Computed values

monoclinic GaAl7N8 (Cm), nickel in an interstitial position, ordered phase of the alloy | r2SCAN meta-GGA (remark: a lower state may be missing) | Ni site-projected magnetic moment inside the PAW augmentation sphere, defect charge +1: 0.77 μB | Ni site-projected magnetic moment inside the PAW augmentation sphere, defect charge -1: 0.00 μB
α-aluminum fluoride (R-3c), nickel in an interstitial position | r2SCAN meta-GGA (remark: a lower state may be missing) | Ni site-projected magnetic moment inside the PAW augmentation sphere, defect charge +1: 0.96 μB | Ni site-projected magnetic moment inside the PAW augmentation sphere, defect charge -1: 0.81 μB